Within HSE06 with spin-orbit coupling where it matters, over all directions, BeSi4O9 (Ccc2, No. 37) is found to have an electron band mass of 0.53 m_0.

GeO(SO4) (C2/c, No. 15) was studied in HSE06 with spin-orbit coupling where it matters, over all directions, where its electron band mass equals 0.67 m_0.

Within HSE06 with spin-orbit coupling where it matters, over all directions, Cu2MgAl3PS5 (P-4, No. 81) (carriers: both) is found to have an electron band mass of 0.49 m_0.

Li6MgTe4 (P42/nmc) was studied in r2SCAN+rVV10, where its electron band mass equals 0.38 m_0.

Within r2SCAN+rVV10, SrPr2Sc2O7 (P21) is found to have an electron band mass of 1.77 m_0.

Within HSE06 with spin-orbit coupling where it matters, over all directions, ZnGeO3 (Pnma) is found to have an electron band mass of 0.27 m_0.

Within r2SCAN+rVV10, PbSn3(SO4)4F8 (P1, No. 1) is found to have an electron band mass of 1.03 m_0.

Ga5IrSi3O15 (P2_1/m, No. 11) (carriers: electrons) was studied in HSE06 with spin-orbit coupling where it matters, over all directions, where its electron band mass equals 0.40 m_0.